We ran r2SCAN+rVV10 on the reaction Ga* + 3 CF3COOH(g) → Ga vacancy holding 3 H + Ga(CF3COO)3(g) at a top Ga atom (originally bonded to 3 O) on β-Ga$_{2}$O$_{3}$ (010), clean surface (simulation cell with a 1.37 nm² cross-section parallel to the surface) (remark: this method missed its lab check on which materials etch; the surface is metastable, as it has a lower form) and found that its overall energy of reaction per atom etched is -3.33 eV.
When the reaction Al* + 3 F* + 3 SiI4(g) → Al vacancy + AlI3(g) + 3 SiFI3(g) at a top Al atom (originally bonded to 5 F) on α-AlF$_{3}$(01$\bar{1}$2) at its fivefold-coordinated site (simulation cell with a 1.92 nm² cross-section parallel to the surface) is calculated with r2SCAN+rVV10 (remark: this method missed its lab check on which materials etch), the overall energy of reaction per atom etched is 4.94 eV.
We ran HSE06-D3(BJ)//r2SCAN+rVV10 on the reaction Cu* + 2 Cl* + 2 Hdmae(g) → Cu vacancy + Cu(dmae)2(g) + 2 HCl(g) (dmae = 2-dimethylaminoethoxide) at a top Cu atom (originally bonded to 4 Cl) on CuCl$_{2}$ (001) (simulation cell with a 1.67 nm² cross-section parallel to the surface) (remark: r2SCAN+rVV10 missed its lab check on which materials etch; a lower magnetic state may exist; its electronic state is in doubt) and found that its overall energy of reaction per atom etched is 3.81 eV.
We ran HSE06-D3(BJ)//r2SCAN+rVV10 on the reaction Mn* + 2 Cl* + 2 CH4(g) → Mn vacancy + Mn(CH3)2(g) + 2 HCl(g) at a top Mn atom (originally bonded to 5 Cl) on MnCl$_{2}$ (10$\bar{1}$4) (simulation cell with a 1.58 nm² cross-section parallel to the surface) (remark: r2SCAN+rVV10 missed its lab check on which materials etch) and found that its overall energy of reaction per atom etched is 7.33 eV.
We ran rev-vdW-DF2//r2SCAN+rVV10 on the reaction La* + 3 F* + 2 CH3OH(g) → La vacancy + LaF(OCH3)2(g) + 2 HF(g) at a top La atom (originally bonded to 9 F) on LaF$_{3}$ (0001) (simulation cell with a 1.33 nm² cross-section parallel to the surface) (remark: r2SCAN+rVV10 missed its lab check on which materials etch) and found that its overall energy of reaction per atom etched is 6.55 eV.
When the reaction In* + 3 F* + 2 Al(CH3)3(g) → In vacancy + InF(CH3)2(g) + 2 AlF(CH3)2(g) at a top In atom (originally bonded to 3 O and 3 F) on fluorinated bixbyite In2O3(111), with 3.4 F per nm² (1.78 nm² cell) is calculated with HSE06-D3(BJ)//r2SCAN+rVV10 (remark: r2SCAN+rVV10 missed its lab check on which materials etch), the overall energy of reaction per atom etched is 3.18 eV.
When the reaction Hf* + 4 F* + 4 Si(CH3)3(OCH3)(g) → Hf vacancy + Hf(OCH3)4(g) + 4 SiF(CH3)3(g) at a top Hf atom (originally bonded to 5 F and 1 O) on amorphous-phase HfO$_{2}$, θ(F) = 6.7 nm⁻² (simulation cell with a 1.19 nm² cross-section parallel to the surface) is calculated with r2SCAN+rVV10 (remark: this method missed its lab check on which materials etch; one patch of a glass that a learned potential made; the surface is metastable, as it has a lower form), the overall energy of reaction per atom etched is 4.01 eV.
We ran ωB97M-V//r2SCAN+rVV10 on the reaction Zr* + 4 F* + CH3OH(g) → Zr vacancy + ZrF3(OCH3)(g) + HF(g) at a top Zr atom (originally bonded to 6 F) on β-ZrF$_{4}$ (100) surface (simulation cell with a 1.54 nm² cross-section parallel to the surface) (remark: r2SCAN+rVV10 missed its lab check on which materials etch) and found that its overall energy of reaction per atom etched is 3.84 eV.
We ran ωB97M-V//r2SCAN+rVV10 on the etch reaction YF3(s) + 2 Hacac(g) → YF(acac)2(g) + 2 HF(g) of bulk YF3 in Pnma (remark: only r2SCAN+rVV10 has a lab check's verdict) and found that its overall energy of reaction per atom etched is 3.46 eV.
When the reaction Co* + CO(g) → Co(CO)(g) at the added Co atom (originally bonded to 3 Co) on Co(0001) slab with an adatom (simulation cell with a 1.31 nm² cross-section parallel to the surface) is calculated with rev-vdW-DF2//r2SCAN+rVV10 (remark: not checked against measurements), the overall energy of reaction per atom etched is 1.97 eV.
We ran HSE06-D3(BJ)//r2SCAN+rVV10 on the reaction Ni* + 2 Cl* + TMEDA(g) → NiCl2(TMEDA)(g) (TMEDA = tetramethylethylenediamine) at the added Ni atom (originally bonded to 4 Cl) on NiCl$_{2}$(10$\bar{1}$4) with a single NiCl$_{2}$ unit added (simulation cell with a 1.44 nm² cross-section parallel to the surface) (remark: not checked against measurements) and found that its overall energy of reaction per atom etched is -0.90 eV.
When the reaction Sn* + 4 F* + 2 CH4(g) → Sn vacancy + SnF2(CH3)2(g) + 2 HF(g) at a top Sn atom (originally bonded to 5 O and 1 F) on fluorinated rutile SnO$_{2}$(110) slab with 9.3 surface F per nm² (simulation cell with a 1.29 nm² cross-section parallel to the surface) is calculated with r2SCAN+rVV10 (remark: this method missed its lab check on which materials etch; sensitive to the slab's thickness), the overall energy of reaction per atom etched is 7.04 eV.
We ran rev-vdW-DF2//r2SCAN+rVV10 on the reaction Zn* + 2 Hacnac(g) → Zn vacancy holding 2 H + Zn(acnac)2(g) (acnac = 4-iminopent-2-en-2-olate) at a top Zn atom (originally bonded to 3 O) on clean wurtzite ZnO(10$\bar{1}$0) surface (simulation cell with a 1.34 nm² cross-section parallel to the surface) (remark: r2SCAN+rVV10 missed its lab check on which materials etch) and found that its overall energy of reaction per atom etched is -0.71 eV.
When the reaction Zn* + 2 F* + 2 H2(g) → Zn vacancy + ZnH2(g) + 2 HF(g) at a top Zn atom (originally bonded to 5 F) on ZnF$_{2}$ (110) (simulation cell with a 1.65 nm² cross-section parallel to the surface) is calculated with rev-vdW-DF2//r2SCAN+rVV10 (remark: r2SCAN+rVV10 missed its lab check on which materials etch), the overall energy of reaction per atom etched is 4.08 eV.
When the reaction Fe* + 2 Cl* + 2 PMe3(g) → Fe vacancy + FeCl2(PMe3)2(g) at a top Fe atom (originally bonded to 5 Cl) on FeCl$_{2}$ (10$\bar{1}$4) (simulation cell with a 1.50 nm² cross-section parallel to the surface) is calculated with r2SCAN+rVV10 (remark: not checked against measurements; includes a rearrangement of the surface; the vacancy's form may be peculiar to r2SCAN+rVV10), the overall energy of reaction per atom etched is -0.39 eV.
When the reaction Hf* + 4 F* + 3 HCl(g) → Hf vacancy + HfFCl3(g) + 3 HF(g) at a top Hf atom (originally bonded to 6 F) on HfF4(100) (1.52 nm² cell) is calculated with HSE06-D3(BJ)//r2SCAN+rVV10 (remark: r2SCAN+rVV10 missed its lab check on which materials etch), the overall energy of reaction per atom etched is 3.60 eV.
When the reaction Al* + 3 HCl(g) + PMe3(g) → Al vacancy holding 3 H + AlCl3(PMe3)(g) at a top Al atom (originally bonded to 3 O) on bare amorphous Al2O3 (1.11 nm² cell) is calculated with ωB97M-V//r2SCAN+rVV10 (remark: not checked against measurements; one patch of a glass that a learned potential made), the overall energy of reaction per atom etched is -3.52 eV.
When the reaction Ga* + 3 F* + 3 HCl(g) → Ga vacancy + GaCl3(g) + 3 HF(g) at a top Ga atom (originally bonded to 6 F) on six-coordinated surface site of GaF$_{3}$(01$\bar{1}$2) (simulation cell with a 2.01 nm² cross-section parallel to the surface) is calculated with ωB97M-V//r2SCAN+rVV10 (remark: r2SCAN+rVV10 missed its lab check on which materials etch), the overall energy of reaction per atom etched is 3.20 eV.
When the etch reaction ZrO2(s) + 4 HCOOH(g) → Zr(HCOO)4(g) + 2 H2O(g) of ZrO$_{2}$ (bulk) in P21/c is calculated with rev-vdW-DF2//r2SCAN+rVV10 (remark: only r2SCAN+rVV10 has a lab check's verdict), the overall energy of reaction per atom etched is 0.65 eV.
We ran ωB97M-V//r2SCAN+rVV10 on the etch reaction MgO(s) + 2 HCl(g) + TMEDA(g) → MgCl2(TMEDA)(g) + H2O(g) (TMEDA = tetramethylethylenediamine) of MgO (bulk) in Fm-3m (remark: only r2SCAN+rVV10 has a lab check's verdict) and found that its overall energy of reaction per atom etched is -0.93 eV.
When the reaction Hf* + 4 F* + 2 SiCl4(g) → Hf vacancy + HfF2Cl2(g) + 2 SiFCl3(g) at a top Hf atom (originally bonded to 6 F) on HfF$_{4}$ in amorphous form (simulation cell with a 1.39 nm² cross-section parallel to the surface) is calculated with HSE06-D3(BJ)//r2SCAN+rVV10 (remark: r2SCAN+rVV10 missed its lab check on which materials etch; one site of one small amorphous model), the overall energy of reaction per atom etched is 2.10 eV.
When the etch reaction MgF2(s) + Hacac(g) → MgF(acac)(g) + HF(g) of bulk MgF2 in P42/mnm is calculated with r2SCAN+rVV10, the overall energy of reaction per atom etched is 3.50 eV.
We ran r2SCAN+rVV10 on the etch reaction CoCl2(s) + 2 pyridine(g) → CoCl2(py)2(g) (py = pyridine) of CoCl$_{2}$ (bulk) in R-3m and found that its overall energy of reaction per atom etched is -0.43 eV.
When the reaction Mg* + 2 Cl* + iPrOH(g) → Mg vacancy + MgCl(OiPr)(g) + HCl(g) at a top Mg atom (originally bonded to 5 Cl) on MgCl$_{2}$ (10$\bar{1}$4) (simulation cell with a 1.56 nm² cross-section parallel to the surface) is calculated with HSE06-D3(BJ)//r2SCAN+rVV10 (remark: r2SCAN+rVV10 missed its lab check on which materials etch), the overall energy of reaction per atom etched is 4.35 eV.
We ran RPBE//r2SCAN+rVV10 on the reaction In* + 3 F* + 2 PMe3(g) → In vacancy + InF3(PMe3)2(g) at a top In atom (originally bonded to 6 F) on InF$_{3}$ (01$\bar{1}$2) (simulation cell with a 1.17 nm² cross-section parallel to the surface) (remark: not checked against measurements) and found that its overall energy of reaction per atom etched is 1.40 eV.
We ran r2SCAN+rVV10 on the etch reaction Ru(s) + CO(g) → Ru(CO)(g) of bulk Ru in P63/mmc and found that its overall energy of reaction per atom etched is 4.18 eV.
When the etch reaction LiF(s) + 2 PMe3(g) → LiF(PMe3)2(g) of LiF (bulk) in Fm-3m is calculated with HSE06-D3(BJ)//r2SCAN+rVV10 (remark: only r2SCAN+rVV10 has a lab check's verdict), the overall energy of reaction per atom etched is 1.69 eV.
When the etch reaction Rh(s) + 2 HCl(g) + 2 PMe3(g) → RhCl2(PMe3)2(g) + H2(g) of crystalline Rh in Fm-3m is calculated with RPBE//r2SCAN+rVV10 (remark: only r2SCAN+rVV10 has a lab check's verdict), the overall energy of reaction per atom etched is -1.08 eV.
We ran r2SCAN+rVV10 on the reaction Sr* + 2 F* + H(Me2amd)(g) → Sr vacancy + SrF(Me2amd)(g) + HF(g) (Me2amd = N,N'-dimethylacetamidinate) at a top Sr atom (originally bonded to 7 F) on SrF$_{2}$ (111) (simulation cell with a 1.29 nm² cross-section parallel to the surface) (remark: this method missed its lab check on which materials etch) and found that its overall energy of reaction per atom etched is 7.19 eV.